Computed values

[transition-state theory on optB88-vdW//r²SCAN+rVV10] methylated amorphous SiO2 (a model of SiOCH), with 2.8 Si-CH3 and 1.4 OH per nm², reaction O-H* + Ru(dmbd)(CO)3 → O-Ru(CO)3(dmbd·H)* (Ru(dmbd)(CO)3 = tricarbonyl(2,3-dimethylbutadiene)ruthenium), 1.45 nm² cell, gas at 10 Pa (remark: r2SCAN+rVV10 missed its lab check on sticking probabilities; a lower path may exist; one patch of a glass that a learned potential made; the product can fall back, so it assumes a further step that takes 1 s; the slab may have a lower form): log10(net TOF / s⁻¹) at 150 °C, without competing reactions = -6.3, log10(net TOF / s⁻¹) at 250 °C, without competing reactions = -7.4, log10(net TOF / s⁻¹) at 350 °C, without competing reactions = -8.6, log10(net TOF / s⁻¹) at 450 °C, without competing reactions = -9.5